DFT results

We ran MACE-MPA-0 (machine-learned potential) on Bi4AuPd5 [Immm, No. 71] and found that its bulk modulus is 85 GPa.

We ran r²SCAN+D3(BJ) on C6H11NSe5 [P1, No. 1] and found that its bulk modulus is 12 GPa.

We ran PET-MAD-S 1.6 (machine-learned potential) on CuRhZr4 [Cmmm, No. 65] and found that its bulk modulus is 105 GPa.

We ran SevenNet-l3i5 (machine-learned potential) on CdBa2O3 [I4/mmm, No. 139] (lattice parameters set to Sr2CdO3 values) and found that its bulk modulus is 133 GPa.

When Ag8Ni [I4/mmm, No. 139] is calculated with PET-OMat-S (machine-learned potential), the bulk modulus is 96 GPa.

We ran PET-OMat-S (machine-learned potential) on Ni5Co2Mn5 [C2/m, No. 12] and found that its bulk modulus is 164 GPa.

When Fe6C3N2 [R-3m] is calculated with DFT (PBEsol), the bulk modulus is 290 GPa.

We ran r2SCAN meta-GGA on LaCoIn6 [P4/mmm] and found that its bulk modulus is 67 GPa.

When AlGa2N2P [Imm2, No. 44] is calculated with PET-MAD-S 1.6 (machine-learned potential), the bulk modulus is 142 GPa.

When Pb2NaRbP2 [P3m1, No. 156] is calculated with PET-OMat-S (machine-learned potential), the bulk modulus is 21 GPa.

When Na2CsSb [R-3m, No. 166] is calculated with PET-OMat-S (machine-learned potential), the bulk modulus is 10 GPa.

When Bi2Sr2O7 [C2/m, No. 12] is calculated with r2SCAN meta-GGA, the bulk modulus is 68 GPa.

We ran PET-OMat-S (machine-learned potential) on AgAuS4 [P2/c, No. 13] and found that its bulk modulus is 31 GPa.

When InKCs2F6 [Fm-3m, No. 225] (lattice parameters set to Cs2KNiF6 values) is calculated with r2SCAN meta-GGA, the bulk modulus is 71 GPa.

When Co2CuAl [P4/mmm] is calculated with r2SCAN meta-GGA (remark: doubtful), the bulk modulus is 170 GPa.

We ran MACE-MPA-0 (machine-learned potential) on Ba2SnGeO6 [P4/mmm] and found that its bulk modulus is 136 GPa.

We ran MACE-MPA-0+D3(BJ) (machine-learned potential) on InZnAgSe3 [Cm, No. 8] and found that its bulk modulus is 53 GPa.

We ran MACE-MPA-0 (machine-learned potential) on YNi2In [P63/mmc] and found that its bulk modulus is 75 GPa.

We ran CAM-B3LYP on Cd5SeTe4 [I-4m2] and found that its bulk modulus is 44 GPa.

We ran PET-MAD-S 1.6 (machine-learned potential) on Cd3PtGa3Ge2 [P-62m] and found that its bulk modulus is 74 GPa.

When Cd2TaTi3C2 [P3m1, No. 156] (lattice parameters set to Ti3TaIn2C2 values) is calculated with DFT (PBEsol), the bulk modulus is 132 GPa.

When WPt4Ag3 [I4/mmm] is calculated with PET-OMat-S (machine-learned potential), the bulk modulus is 170 GPa.

We ran optB88-vdW on Pb4Po3Te [Pm-3m, No. 221] and found that its bulk modulus is 40 GPa.

We ran MACE-MPA-0 (machine-learned potential) on Ru6MnTa [P4/mmm, No. 123] and found that its bulk modulus is 261 GPa.

We ran PET-OMat-S (machine-learned potential) on NiY2Ge3 [P6/mmm, No. 191] and found that its bulk modulus is 90 GPa.

When Mg2AlVO6 [R3] is calculated with DFT (PBEsol), the bulk modulus is 172 GPa.

When CoZn2Nb [P4/mmm, No. 123] is calculated with r2SCAN meta-GGA, the bulk modulus is 166 GPa.

When Zr2ScAs [Cmcm, No. 63] is calculated with r2SCAN meta-GGA, the bulk modulus is 101 GPa.

We ran DFT (PBEsol) on LiCaSb2 [I4/mmm, No. 139] and found that its bulk modulus is 39 GPa.

We ran MACE-MPA-0 (machine-learned potential) on AlAgGeO4 [I-4, No. 82] (I-4-ordered, unlike-pair fraction 33%) and found that its bulk modulus is 54 GPa.

We ran r²SCAN+D3(BJ) on Mg4Te2I3Br [Cm, No. 8] and found that its bulk modulus is 23 GPa.

We ran DFT (PBEsol) on BaB6 [Pm-3m, No. 221] and found that its bulk modulus is 151 GPa.